Computed values

## strontium palladium arsenide (Sr3PdAs2) [#62], Si_i defect
the study of a defect (r2SCAN+rVV10, against HSE06's band edges) results
E_f(defect) at EF = (EV + EC)/2 for the most favorable chemical potentials: 2.75 eV
formation energy of the interstitial with the Fermi level at midgap, referenced to the pure element: 1.20 eV

## Ag2Ga2Se3S [C2], Mg on Ga's site
the study of a defect (r2SCAN, against HSE06's band edges) results
E_f(defect) at EF = (EV + EC)/2 for the most favorable chemical potentials: 0.45 eV

## Cu2CdGeTe2S2 [#5], Li_i defect
the study of a defect (r2SCAN, against HSE06's band edges) results
E_f(defect) at EF = (EV + EC)/2 for the most favorable chemical potentials: 1.10 eV
formation energy of the interstitial with the Fermi level at midgap, referenced to the pure element: -0.98 eV

## ZnBeSi2N4 [I-4], interstitial S
the study of a defect (r2SCAN, against HSE06's band edges) results
E_f(defect) at EF = (EV + EC)/2 for the most favorable chemical potentials: 8.59 eV
formation energy of the interstitial with the Fermi level at midgap, referenced to the pure element: 6.81 eV

## cadmium zinc selenide (CdZn2Se3) [#9], Tl_Zn defect
the study of a defect (r2SCAN+rVV10, against HSE06's band edges, with one trapped carrier's self-interaction removed) results
E_f(defect) at EF = (EV + EC)/2 for the most favorable chemical potentials: 0.50 eV
E_form (lowest-energy defect site, midgap EF, growth conditions favouring the defect): 0.50 eV

## calcium tin nitride (Ca7SnN6) [#72], Ir_Sn defect
the study of a defect (r2SCAN, against HSE06's band edges) results
E_f(defect) at EF = (EV + EC)/2 for the most favorable chemical potentials: 0.79 eV

## SnGe4Te4Se [R3m], As on Te's site
the study of a defect (r2SCAN, against HSE06's band edges) results
E_f(defect) at EF = (EV + EC)/2 for the most favorable chemical potentials: 0.18 eV

## Zn2SnSiN4 [#31], Sn-site vanadium
the study of a defect (r2SCAN, against HSE06's band edges) results
E_f(defect) at EF = (EV + EC)/2 for the most favorable chemical potentials: 0.71 eV